DFT results

| Formula | Symmetry | Theory | Calculated electronic band gap [eV] |
|---|---|---|---|
| Mg2HgCdSe4 | P3 | SCAN | 1.05 |